DFT results

compound, symmetry, case, method, remark, result
the gas-phase reaction SeMePh → SeMe + Ph, -, -, a collision-limit estimate on ωB97M-V//PBE0-D3(BJ), not checked against measurements, log10 of the upper limit to the high-pressure-limit rate constant (s⁻¹) at 200 °C -15.1; log10 of the upper limit to the high-pressure-limit rate constant (s⁻¹) at 300 °C -9.2; log10 of the upper limit to the high-pressure-limit rate constant (s⁻¹) at 400 °C -5.1
polar orthorhombic (Pca21) Hf0.5Zr0.5O2 with Ce on 25% of the cation sites, -, "fully relaxed, single Hf12Zr12Ce8O64 SQS", r2SCAN+rVV10, -, average transverse effective charge Z*T of Ce 5.55 e; average transverse effective charge Z*T of Hf 5.37 e; average transverse effective charge Z*T of Zr 5.46 e; average transverse effective charge Z*T of O -2.72 e
clean Si(001)-(2×1) surface with rebonded SB step edges, -, "reaction SiHCl3(g) → SiCl3* + H* (dissociative adsorption) at the two atoms of the upper terrace's last dimer (bare Si and bare Si), in-plane supercell area 4.73 nm²", transition-state theory on rev-vdW-DF2//r2SCAN+rVV10, "r2SCAN+rVV10 missed its lab check on barriers; the steps were kept buckled, though a level form with spins is lower in some methods", "decadic logarithm of the rate per available site in 1/s, from the gas phase over the barrier, at 1 Torr and 400 °C 0.5; decadic logarithm of the rate per available site in 1/s, from the gas phase over the barrier, at 1 Torr and 600 °C 0.7; decadic logarithm of the rate per available site in 1/s, from the gas phase over the barrier, at 1 Torr and 800 °C 0.9; decadic logarithm of the rate per available site in 1/s, from the gas phase over the barrier, at 1 Torr and 1000 °C 1.1; log k (base 10, s⁻¹) referenced to the adsorbed state, T = 400 °C 8.5; log k (base 10, s⁻¹) referenced to the adsorbed state, T = 600 °C 9.3"
the gas-phase dissociative ionization e⁻ + GeHFCl → GeFCl⁺ + H + 2 e⁻, -, -, PBE0-D3(BJ)//ωB97X-D3(BJ), not checked against measurements, thermochemical threshold Eth(0 K) 11.79 eV
bare Cu(111), -, "C atom (in C4H13AlN; bonded to 3 H and N; one of 2 alike) of reacted AlH3(NEtMe2) (split into C4H13AlN (on Cu) and H (on Cu)), coverage 1.14 per nm²", r2SCAN ΔSCF on r2SCAN+rVV10 geometries, not checked against measurements; other products may be lower, "initial-state part of the C 1s shift (relative to C bonded to 3 H and N in gaseous AlH3(NEtMe2), after adding the adsorbate-free surface's work function) 1.29 eV"
amorphous indium gallium zinc oxide with an atomic ratio of In:Ga:Zn = 5:1:6, -, "In atom (bonded to 5 O; 3.72 Å from the defect) at an O vacancy holding one H (charge +1; as H on metal; the missing O was bonded to 1 In, 1 Ga and 1 Zn; nearest metals Zn at 1.8 Å, Ga at 2.0 Å, In at 2.7 Å, Zn at 3.3 Å and Zn at 3.4 Å)", HSE06 on r2SCAN geometries, "such values missed their lab check, which had only other elements; a learned potential made the glass", C_Q(¹¹⁵In) -273 MHz
"P42/nmc HfO2 containing 12.5 cation% Al, 6.25 cation% Ti and compensating vacancies on 3.12% of O sites", -, "fully relaxed, single Hf26Al4Ti2O62 SQS", r2SCAN+rVV10, "not checked against measurements; the tetragonal cell is distorted, and is tetragonal only on average", shortest lattice parameter of the pseudocubic cell 5.014 Å; intermediate-length cell edge in the pseudocubic setting 5.020 Å; longest pseudocubic axis 5.154 Å
a-InZnO (In:Zn = 1:5), -, "Zn atom (neighbours O at 1.97, 1.97, 1.99 and 2.02 Å; nearest metal Zn at 2.89 Å; 3.48 Å from the defect) at an O vacancy (charge +2; the missing O was bonded to 4 Zn; nearest metals Zn at 1.9 Å, Zn at 2.0 Å, Zn at 2.1 Å, Zn at 2.5 Å and Zn at 2.9 Å)", DFT-r2SCAN, such values missed their lab check; a learned potential made the glass, ⁶⁷Zn NMR quadrupolar coupling parameter C_Q -13.2 MHz; electric-field-gradient (EFG) asymmetry η 0.80
W_Mo defect in a free-standing 2H-MoS2 monolayer, -, -, rev-vdW-DF2, "a lower bound, as the guest's own compounds aren't counted; not checked against measurements", "formation energy of the neutral defect under Mo-rich conditions, with μ_W referenced to bcc W 0.17 eV; formation energy of the neutral defect under S-rich conditions, with μ_W referenced to bcc W -2.51 eV"
"SiO2 (amorphous, OH surface density 4.1/nm²)", -, "etch step (*O)3SiCl + HF(g) → (*O)2SiClF + *OH (HF breaking the Si-O back bond), Si site with initial Si-O bond lengths of 1.61, 1.63 and 1.64 Å and Si-Cl of 2.01 Å, cleavage of the 1.64 Å bond, 1.45 nm² surface cell", transition-state theory on RPBE//r2SCAN+rVV10, "r2SCAN+rVV10 missed its lab check on barriers; one patch of a glass that a learned potential made; one site of one small amorphous model; the surface is metastable, as it has a lower form", log base 10 of the number of barrier crossings per second per open site from the gas at 25 °C and 1 Torr -15.9; log base 10 of the number of barrier crossings per second per open site from the gas at 250 °C and 1 Torr -8.1; log base 10 of the number of barrier crossings per second per open site from the gas at 600 °C and 1 Torr -3.9; decadic logarithm of the barrier-crossing rate constant in s⁻¹ from the adsorbed state at 25 °C -11.2; decadic logarithm of the barrier-crossing rate constant in s⁻¹ from the adsorbed state at 250 °C -1.2; decadic logarithm of the barrier-crossing rate constant in s⁻¹ from the adsorbed state at 600 °C 4.1
Co (cobalt), P63/mmc, "cleavage fracture on a (0001) plane decorated with Zr_Co substitutional defects, 4.78 Zr atoms/nm² (1 per 4 primitive surface cells), charge-neutral supercell, cleaved between atomic layers 1.98 Å apart", DFT-PBEsol, not checked against measurements, "change in the work of rigid separation from the pure host value, per zirconium atom -0.46 eV; maximum traction under rigid separation 32.4 GPa; relative change in peak traction with respect to the pure crystal -10.9 %"
Al(CH3)2Cl(ads) on CoAl(110) with Al/Co termination, -, -, detailed balance with unit sticking on RPBE//rev-vdW-DF2, "the same calculation in rev-vdW-DF2 missed its lab check on binding energies; some starts fell apart, so it may be short-lived", log10 of the thermal desorption rate constant k_des in s⁻¹ at 200 °C 12.2; log10 of the thermal desorption rate constant k_des in s⁻¹ at 300 °C 13.1; log10 of the thermal desorption rate constant k_des in s⁻¹ at 400 °C 13.6
N adatom on Rh(111) precovered with 11.9 F atoms per nm², -, slab cell with a surface area of 1.01 nm², optB88-vdW//rev-vdW-DF2, the same calculation in rev-vdW-DF2 missed its lab check on clean surfaces, formation energy referenced to gas-phase NH3 and H2 1.25 eV; weakening of adsorption relative to the clean surface (positive if weaker) 0.89 eV
NiSi (nickel monosilicide), Pnma, "one S atom captured by the Si monovacancy, S neighboring 6 Ni and 2 Si, vacancy creation included, reference states: S2(g) for added S, elemental silicon for removed Si", PBEsol on rescaled r2SCAN geometries, not checked against measurements, solution energy without ZPE correction 0.31 eV; dissolution energy with r2SCAN zero-point correction 0.34 eV
3C-SiC (F-43m) with P on 6.25% of the C sites (3.0×10²¹ cm⁻³), -, "periodic array of neutral dopants, at the undoped r2SCAN lattice, no spin-orbit coupling", TASK on r2SCAN geometries, not checked against measurements, rigid-band Fermi level above the CBM of the pristine host at the same electron density 1.031 eV; rigid-band DOS at EF of the host at the same n-type carrier concentration 5.2e+21 per eV per cm³
Aurivillius-phase strontium bismuth tantalate, Cmc21, interstitial H atom (H_i), DFT-HSE06, a lower state may be missing, max. stable charge state q 1 e; lowest value of q among the stable charge states 0.00 e
antiperovskite Sc3InC, Pm-3m, r2SCAN structure, r2SCAN + spin-orbit coupling, "its Fermi surface is small, so slight doping could change this greatly", "product of bulk resistivity and electron mean free path, ρ₀λ, for constant mean free path 239 ×10⁻¹⁶ Ω m²"
gaseous PdCp(allyl), -, name: (allyl)(cyclopentadienyl)palladium, ωB97M-V//ωB97X-D3(BJ), -, C 2p character of the excess-electron orbital in the rearranged anion 64 %; Pd 4d character of the excess-electron orbital in the rearranged anion 33 %; square root of the mean-square radius of the rearranged anion's excess-electron orbital 2.4 Å
the gas-phase dissociative ionization e⁻ + Al(CF3)2 → Al(CF3)⁺ + CF3 + 2 e⁻, -, -, PBE0-D3(BJ)//ωB97X-D3(BJ), not checked against measurements, thermochemical threshold Eth(0 K) 10.12 eV
antipolar o-ZrO2 (Pbca) with 6.25% Sc cation substitution compensated by 1.56% vacancies on the O sublattice, -, "epitaxially strained to the (111) plane of the polar phase at 0% biaxial strain, in its own lowest-energy orientation, single Zr30Sc2O63 SQS", HSE06 on r2SCAN+rVV10 geometries, not checked against measurements, computed band-gap energy (counting any defect levels) 4.99 eV
"Pca2₁ HfO2 with 3.12% Mg on cation sites, compensated by vacancies on 1.56% of O sites", -, "coherently strained (001) film, -3% biaxial, disorder represented by one Hf31MgO63 quasirandom cell, single ferroelectric domain, 1-axis long, 3-axis parallel to the fluorite-referenced polarization", DFT (LDA), not checked against measurements, e33 piezoelectric coefficient -0.43 C m⁻²; e31 piezoelectric coefficient -0.28 C m⁻²; e32 piezoelectric coefficient -1.54 C m⁻²; e15 piezoelectric coefficient 0.11 C m⁻²; e24 piezoelectric coefficient 0.92 C m⁻²
WC, P-6m2, "Ni migration by the vacancy mechanism, on W's site, paired with a vacancy of W", RPBE on r2SCAN geometries, not checked against measurements, "vacancy–solute binding energy, positive for attraction 0.51 eV"
W(110) with 3.5×10¹⁴ Cl/cm² on its terrace, -, "etch step *WOCl3 + *Cl → WOCl4(g) (the W is an adatom, and takes Cl from the terrace), 1.13 nm² slab cell", rev-vdW-DF2//r2SCAN+rVV10, not checked against measurements; the initial surface has a lower form, net reaction energy after product desorption 5.36 eV
non-crystalline InGaZnO4, -, "O atom (neighbours Ga at 1.84 Å (which has 4 O), Zn at 1.92 Å (3 O), Zn at 1.94 Å (5 O); 2.42 Å from the defect) at interstitial H (charge 0; as H on metal; nearest metals Zn at 1.7 Å, Zn at 2.0 Å, Ga at 2.7 Å, Zn at 2.9 Å and In at 3.2 Å)", HSE06 on r2SCAN geometries, a learned potential made the glass; this form is never the stable one in HSE06, ¹⁷O isotropic hfcc -27.3 MHz; ¹⁷O HFC tensor principal value of least magnitude -1.6 MHz; ¹⁷O hyperfine tensor eigenvalue of second-largest magnitude -2.0 MHz; largest-magnitude principal component of the oxygen-17 hyperfine interaction -78.2 MHz
wz-ZnO with a cation-site Ca concentration of 8.33%, -, "(0001) film, -1% epitaxial strain, one Zn44Ca4O48 SQS supercell, single-domain state", DFT-r2SCAN, not checked against measurements, "e33 piezoelectric coefficient 1.26 C m⁻²; e31 piezoelectric coefficient -0.69 C m⁻²; e15 piezoelectric coefficient -0.51 C m⁻²; clamped-film piezoelectric coefficient e31,f -1.39 C m⁻²"
gas-phase dissociative ionization e⁻ + Ta(NtBu)H2 → Ta(NtBu)H⁺ + H + 2 e⁻, -, -, PBE0-D3(BJ)//ωB97X-D3(BJ), not checked against measurements, thermochemical threshold Eth(0 K) 9.75 eV
gas-phase dissociation NbF5(NH3)⁺ (in loosely held pieces) → NbF5 + NH3⁺, -, -, ωB97M-V//ωB97X-D3(BJ), not checked against measurements, fragmentation energy at 0 K 0.73 eV
antipolar orthorhombic (Pbca) ZrO2 co-doped with 12.5 cat.% Ga and 12.5 cat.% Nb, -, "fully relaxed, single Zr24Ga4Nb4O64 SQS", r2SCAN+rVV10, -, ECN of Ga 5.6; mean bond length around Ga 2.033 Å; ECN of Zr 6.8; mean bond length around Zr 2.142 Å; ECN of Nb 6.6; mean bond length around Nb 2.045 Å
Si3N4 on polar-face Al0.25Ga0.75N, -, Si atom (bonded to 1 H at 1.47 Å and 3 N at 1.69 to 1.74 Å; 5.1 Å into the amorphous Si3N4 from the interface at the N face (000-1) of Al0.25Ga0.75N) in a stack, PBEsol ΔSCF on HSE06 geometries, atoms' shifts narrowly missed their lab check; one small model of the interface; the frozen core made Si's shifts 12% too large in test molecules, "Si 2p core-level shift with respect to the mean binding energy in the a-Si3N4 interior -0.65 eV; Si 2p BE shift due to initial-state effects, relative to the average BE inside the a-Si3N4 layer -0.71 eV; ΔBE(Si 2p) from final-state screening (vs. a-Si3N4 interior average) 0.06 eV"
"Ir(111), with a quarter layer of O in fcc hollows (2×2), after adsorbing 11.8 Cl per nm²", -, "removal of one surface atom as IrCl2(g), 1.02 nm² slab cell", rev-vdW-DF2//r2SCAN+rVV10, "not checked against measurements; a rebuilt layer, which a real surface needn't reach; an upper bound; its electronic state is in doubt; r2SCAN+rVV10's magnetism here may be an artefact", "lowest removal energy found among the sites, with any ligands supplied by the surface 4.16 eV"
"aqueous conversion of [Y(C2H3O2)(H2O)6]²⁺ (dodecahedral, singlet, ligand bound by 2 carboxyl O) to [Y(C2H3O2)(H2O)8]²⁺ (tricapped trigonal prismatic, singlet, ligand bound by 1 carboxyl O)", -, "balanced by liquid water; ligand, in any protonation state: acetate", LC-ωPBE-D3(BJ)/SMD//B3LYP-D4 with no outer waters, not checked against measurements, standard free energy change ΔG° at 25 °C 28.7 kJ mol⁻¹
ZnSe (zinc selenide), F-43m, "F_Se at the ISF on the (111) plane, q = +1", DFT-r2SCAN, -, Bader charge of F at the site nearest the fault plane -0.80 e; nearest-neighbour distance of F at the site closest to the fault plane 2.016 Å; QTAIM charge of F at a site remote from the fault -0.80 e; shortest bond length of F in the bulk-like region away from the fault 2.011 Å